Computed values

Within PBEsol+SOC, the U-Rh-In compound URhIn (P-62m) is found to have a density of states within about 0.2 eV of the Fermi level of 1.989 states/eV per atom, a largest spin moment on one atom of 1.423 μB and a largest orbital moment on one atom, in size of 1.862 μB.